Calculated properties

Compound & Space group & Case & Method & Remark & Result \\
\hline
a single Mn adatom at a B step (with a triangular microfacet) of Au(111) & - & - & GGA-PBEsol & the adatom is metastable, as it's lower once it enters or rearranges the surface & E_step − E_terrace (adatom at the lower step edge) -0.765 eV \\
MoN & Pnma & Br interstitial, Br kicks out one N and occupies its site, HBr and H2 partial pressures of 1 bar each, neglecting compound formation & PBEsol on rescaled r2SCAN geometries & not checked against measurements; the defect's cell may have distorted, which slightly raises its energy; the small cell strains the interstitial, raising its energy & base-10 logarithm of the solid solubility of bromine at 100 °C in atoms per matrix atom -120.5; base-10 logarithm of the solid solubility of bromine at 400 °C in atoms per matrix atom -69.3; base-10 logarithm of the solid solubility of bromine at 800 °C in atoms per matrix atom -45.5 \\
zircon (ZrSiO4) & - & La-H pair (La_Zr–H_i), charge 0, C1 symmetry, local vibrational mode: the 2nd highest of 4, a bend or wag of H across its bond to O & r²SCAN & - & wave number within the harmonic approximation 1241 cm^-1; harmonic wavenumber for a supercell of 96 lattice sites with single-k-point sampling 1266 cm^-1; ¹⁸O-labelled mode wavenumber in the harmonic approximation (label replacing one ¹⁶O at 0.99 Å from the H of the defect) 1237 cm^-1 \\
wurtzite GaN & P63mc & Li-P pair (Li_Ga–P_N), charge -2, atom: Li with 3 N at 2.00 Å and 1 P at 2.23 Å, part of the defect & PBEsol ΔSCF on r2SCAN geometries & such values missed their lab check, which had only other elements & ΔEB(Li 1s) relative to Li_Ga (q = -2) -0.01 eV \\
amorphous gallium zinc oxide with an atomic Ga:Zn ratio of 1:2 & - & O atom (of a hydroxyl; neighbours Ga at 1.91 Å (which has 4 O), Zn at 1.96 Å (3 O), Zn at 2.18 Å (5 O); H at 1.008 Å; 1.01 Å from the defect) at an O vacancy holding two H (charge +2; as one H on metal and a hydroxyl; the missing O was bonded to 1 Ga and 3 Zn; nearest metals Zn at 1.7 Å, Zn at 2.0 Å, Zn at 2.9 Å, Ga at 3.0 Å and Zn at 3.1 Å) & LAK ΔSCF on r2SCAN geometries & a learned potential made the glass; includes a lasting rearrangement of the glass; without the cell's charged background, about 0.2 eV higher per unit of positive charge & EB(O 1s) − ⟨EB(O 1s, defect-free film)⟩ 1.46 eV \\
amorphous SiO2 with surface densities of 2.1 OSi(CH3)3 and 2.1 OH per nm² & - & C atom (in C3H6O2; bonded to 3 H and C) of reacted EtCOOH (turned into C4H9O2 (with CH3 from the slab, on Si)), 0.69 nm⁻² coverage & HSE06 ΔSCF on r2SCAN+rVV10 geometries & not checked against measurements; one small patch, and a learned potential made the glass; the surface is metastable, as it has a lower form; other products may be lower & C 1s CLS vs. C bonded to 3 H and C in gas-phase propionic acid -1.23 eV \\
aqueous conversion of [V(C3H2O4)(H2O)4]⁺ (octahedral, triplet, ligand bound by 2 carboxyl O) to [V(C3H3O4)(OH)(H2O)3]⁺ (octahedral, triplet, ligand bound by 2 carboxyl O, protonated at carboxyl O) & - & balanced by liquid water; ligand, in any protonation state: malonate & r2SCAN-D4/SMD//B3LYP-D4 with no outer waters & not checked against measurements & Gibbs energy change under standard-state conditions at 25 °C 9.6 kJ mol⁻¹ \\
aqueous conversion of [MoO2(C7H4O3)(OH)(H2O)]⁻ (distorted octahedral, singlet, ligand bound by 1 carboxyl O and 1 phenolic O) to [MoO2(C7H4O3)(OH)]⁻ (trigonal bipyramidal, singlet, ligand bound by 1 carboxyl O and 1 phenolic O) & - & balanced by liquid water; ligand, in any protonation state: salicylate & r2SCAN-D4/SMD//B3LYP-D4 with no outer waters & not checked against measurements & Gibbs energy change under standard-state conditions at 25 °C -0.9 kJ mol⁻¹ \\
cubic In2O3 & - & Se-on-O substitution, q = +4, off-site relaxation to a geometry resembling Se_i + neighboring vacancy & GGA-PBEsol & - & d(Se–In) for the 3rd closest In neighboring Se or its starting site 3.51 Å; radial force constant for the 3rd shortest Se–In contact (counting In atoms neighbouring Se or its unrelaxed site) 0.8 eV/Å²; interatomic distance between Se and the 4th nearest of the indium atoms neighboring it or its starting position 3.81 Å; longitudinal spring constant between selenium and its 4th nearest indium atom among the neighbors of its relaxed and initial positions 0.6 eV/Å² \\
Pt3 cluster on Rh(111) & - & unreacted with the surface & r2SCAN+rVV10 & this method missed its lab check; the slab's magnetism may be an artefact & ΔE(upright or heaped − flat-lying) 1.72 eV \\
anosovite-type Ta3N5 & - & B-on-N substitution, Wyckoff 4c, CN = 4 (Ta), d_avg = 2.14 Å & HSE & - & distance between B and its nearest neighbor N in the +4 charge state 1.47 Å; off-center distance of the B dopant, charge state +4 3.19 Å \\
diamond-cubic Ge & Fd-3m & In on Ge's site next to P on Ge's site, at the measured lattice, charge 0, C3v symmetry & RPBE & - & average P–Ge bond length (3 bonds of the defect P, 64-site supercell, single k-point) 2.387 Å \\
the reaction CH3F* → CH3* + F* on Si-terminated Mo5Si3(110) & - & - & harmonic transition-state theory on rev-vdW-DF2 & this method missed its lab check on barriers; a structure isn't fully relaxed & 200 °C forward rate constant, log10(k/s⁻¹) 5.8; 300 °C forward rate constant, log10(k/s⁻¹) 7.0; 400 °C forward rate constant, log10(k/s⁻¹) 7.8; log10(k_rev/s⁻¹) at 300 °C, per site at unit coverages -8.4; log10 γ at 300 °C, γ = reaction probability per gas-surface collision -5.5 \\
otherwise H-covered 4H-SiC(0001) & - & reaction H2O(g) → OH* + H* (dissociative adsorption) at two neighbouring top atoms (bare Si and bare Si), 0.98 nm² cell & ωB97M-V//r2SCAN+rVV10 & not checked against measurements; its electronic state is in doubt & ΔE_rxn from the separated reactants to the product -4.59 eV \\
the reaction CHCHO* → CHCO* + H* on Ir(100) & - & - & rev-vdW-DF2 & not checked against measurements & ΔE of reaction with adsorbates at infinite separation -0.21 eV \\
Si(100)-(2×1), with one Cl on each dimer atom & - & N atom (in C6H18AlN3; bonded to 2 C and Al; one of 2 alike) of reacted Al(NMe2)3 (turned into C6H18AlClN3 (with Cl from the slab, on Si)), coverage 0.85 per nm² & HSE06 ΔSCF on r2SCAN+rVV10 geometries & its lab check passed, but had no case like this; other products may be lower & N 1s binding energy (referenced to the vacuum level of the adsorbate-free surface, calibrated to one measured line) 402.23 eV \\
titanium-doped Si3Ge (P-4m2) containing 7.5×10²⁰ cm⁻³ of substitutional Ti_Ge (6.25% of that sublattice) & - & ordered alloy supercell, periodic charge-neutral doping, pristine r2SCAN lattice constants, SOC not included & r²SCAN & not checked against measurements; the conduction band edge is ill-defined & shift of the lowest split CBM level upon doping -0.153 eV; Bloch spectral weight of the lowest-lying level of the split CB edge 44 %; shift of the second-lowest split CBM level upon doping 0.285 eV; Bloch spectral weight of the next-to-lowest level of the split CB edge 42 % \\
the reaction SiF3N(CH3)2* → SiF2N(CH3)2* + F* on Si-terminated ZrSi2(021) (axes c < a < b) & - & - & rev-vdW-DF2 & not checked against measurements & ΔE of reaction with adsorbates at infinite separation -0.69 eV \\
am-HfO2 with a surface OH concentration of 6.7 per nm² & - & B atom (bonded to 3 C, and to O of the surface) of intact adsorbed BMe3, 0.84 nm⁻² coverage & r2SCAN ΔSCF on r2SCAN+rVV10 geometries & its lab check passed, but had no case like this; one small patch, and a learned potential made the glass & B 1s binding energy (referenced to the vacuum level of the adsorbate-free surface, calibrated to one measured line) 192.92 eV \\
zinc-blende AlAs & F-43m & C on As's site next to a vacancy of As, charge +2, Cs symmetry, local vibrational mode: the 6th highest of 8, in a phonon gap & r²SCAN & the structure may be metastable in r2SCAN & fraction of the mode's kinetic energy on one Al atom 1.95 Å from the defect C atom 0.26; fractional contribution to the mode's kinetic energy from the larger contributor of 2 aluminum atoms 2.03 Å from the defect's carbon 0.12; kinetic energy distribution (KED) fraction for the C atom in the defect 0.10; fraction of the mode's kinetic energy on an Al atom 2.03 Å from the defect's C (smaller fraction of 2 such atoms) 0.10; squared amplitude of the normalized mass-weighted eigenvector on a nearby As atom (larger value of 2 such atoms) 0.08; fraction of the mode's kinetic energy on a nearby As atom (smaller contribution of 2 such atoms) 0.07 \\
amorphous In-Ga-Zn oxide (In:Ga:Zn = 3:2:1) & - & Ga atom (bonded to 5 O; 3.94 Å from the defect) at interstitial H (charge -1; as H on metal; nearest metals In at 1.8 Å, In at 1.9 Å, In at 2.7 Å, In at 3.0 Å and Zn at 3.2 Å) & HSE06 on r2SCAN geometries & such values missed their lab check; a learned potential made the glass; usually not the lowest form at this charge & C_Q (e²qQ/h) of ⁷¹Ga 19.6 MHz \\
non-crystalline InGaZnO4 & - & Zn atom (bonded to 3 O and 1 H; to 4 O without the defect; 1.75 Å from the defect) at an O vacancy holding one H (charge -1; as H on metal; the missing O was bonded to 1 In, 2 Ga and 1 Zn; nearest metals Zn at 1.9 Å, Ga at 1.9 Å, In at 2.5 Å, Ga at 2.9 Å and Ga at 3.1 Å) & HSE06 on r2SCAN geometries & such values missed their lab check; a learned potential made the glass; it may ionize in a larger cell; metals trap two of the electrons, and in HSE06 such forms are almost never as stable as charge +1; includes a lasting rearrangement of the glass & electric quadrupole interaction constant C_Q(⁶⁷Zn) 23.7 MHz \\
the aqueous cleavage of the Si-O bond of Si(OSiH3)3-OSiH3 (a cluster model of SiO2) by HF2⁻ with NH4⁺ & - & 3 further explicit waters, etchant at 1 mol/L, its parts already together, associative path & LC-ωPBE-D3(BJ)/SMD//B3LYP-D4 & this method missed its lab check & Gibbs free energy of the reactant complex relative to the separated reactants at 25 °C 35.1 kJ mol⁻¹; ΔG‡(TS1) vs. separated reactants (Si–F formation, 25 °C) 58.0 kJ mol⁻¹; Gibbs free energy change for forming the intermediate adduct from the separated reactants at 25 °C 42.8 kJ mol⁻¹; free energy of the second transition state (Si–O bond breaking and 2 hydrogen transfers) with respect to the isolated reactants at 25 °C 57.3 kJ mol⁻¹; Gibbs free energy change from the separated reactants to the product complex at 25 °C 26.0 kJ mol⁻¹ \\
Ru & P63/mmc & ordered alloy with P on 1 of 16 Ru sites, neutral Ru15P cell of symmetry Pm, in tension along [0001], other stresses relaxed & RPBE & the cell distorts with no load, and only one orientation of that was followed & tensile Cauchy stress σ at a strain of 11.2% 27.1 GPa; tensile Cauchy stress σ at a strain of 12.5% 26.4 GPa \\
gas-phase dissociation YCp2Br → YCp2 + Br & - & - & B2GP-PLYP-D3(BJ)//ωB97X-D3(BJ) & not checked against measurements & bond dissociation energy (BDE) at 0 K 5.00 eV \\
dissociation Al(C2H5)(acac)* → Al(C2H5)* + acac* on the Al/Ru-terminated RuAl(110) surface & - & acac: acetylacetonate & harmonic transition-state theory on optB88-vdW//rev-vdW-DF2 & the same calculation in rev-vdW-DF2 missed its lab check on barriers; DFT didn't follow the whole path & 200 °C forward rate constant, log10(k/s⁻¹) 4.8; 300 °C forward rate constant, log10(k/s⁻¹) 6.5; 400 °C forward rate constant, log10(k/s⁻¹) 7.6; log10(k_rev/s⁻¹) at 300 °C, per site at unit coverages 11.1 \\
3C-GaP & - & O-vacancy pair (O_P–Vac_Ga), charge 0, spin 1, about C3v symmetry, nucleus: P with 4 Ga at 2.36 to 2.37 Å, 3.91 Å from the atom with the most spin, mean of 3 alike & HSE & the isotropic part lacks core polarization & ³¹P principal hyperfine coupling constant (smallest in magnitude) 4.19 MHz; ³¹P hyperfine parameter Ayy (principal value of intermediate magnitude) 4.43 MHz; largest-magnitude principal value of the ³¹P hyperfine tensor 23.5 MHz \\
β-Si3N4(0001) with 6.0 NH2 and 6.0 NH per nm² & - & N atom (in H5N2Si; bonded to H, N and Si; accepting an H bond from N) of the adsorbed product of the step N-SiH2Cl* + N2H4 → N-SiH2(NHNH2)* + HCl (earlier: SiH2Cl2 binds at N-H and loses Cl as HCl), coverage 0.67 per nm² & HSE06 ΔSCF on r2SCAN+rVV10 geometries & its lab check passed, but had no case like this; the product may have lower forms & N 1s binding energy (referenced to the vacuum level of the adsorbate-free surface, calibrated to one measured line) 403.51 eV; N 1s BE shift from the substrate signal 3.08 eV \\
monolayer WS2 & - & etch step O3(g) → O (on 1 S) + O2 (near the surface, with no covalent bond to it) (O3 breaking its O-O bond), 1.39 nm² cell & rev-vdW-DF2//r2SCAN+rVV10 & not checked against measurements; a spin crossing wasn't calculated & activation barrier relative to the adsorbed state 0.64 eV; TS energy relative to separated reactants 0.38 eV; highest overall barrier between any state and a later state on the energy profile 0.64 eV \\
clean wz-ZnO(10-10) surface & - & ordered monolayer of the phosphonic acid C12H24F3O3P (R-PO(OH)2 → RPO3H* + H*, R = 12,12,12-trifluorododecyl, H* on a surface anion) & rev-vdW-DF2 & this kind of calculation missed its lab check; at one density or more, protons moved, so the layer isn't quite the equation's product & most favourable monolayer density in terms of energy per molecule (of 2.39, 2.98 and 3.98) 2.98 molecules/nm² \\
conversion of surface-bound H2O to surface-bound OH and one H adatom on Mo(110) with acac preadsorbed at an areal density of 2.3 nm⁻² & - & 1.75 nm² cell, acac: acetylacetonate & optB88-vdW//rev-vdW-DF2 & the same calculation in rev-vdW-DF2 missed its lab check on clean surfaces' barriers; the layer has a lower arrangement that the search missed; the barrier may be too high, as the path starts above the reactants' lowest state; any barrier to entering the layer is left out & saddle-point energy with respect to the gaseous reactant 0.02 eV \\
near-interfacial O_i defect in the a-SiO2/single-layer MoS2 heterostructure & - & 0.1 Å into the monolayer MoS2 from interface 1, bonded to 1 S at charge 0, bonded to 1 S at charge -2, Fermi level at the VBM of monolayer MoS2, against O2 molecules & r2SCAN+rVV10 & one site in one model; includes a wider rearrangement of the stack; not converged with the cell's size; not checked against measurements & formation energy for a defect charge of -2 3.20 eV \\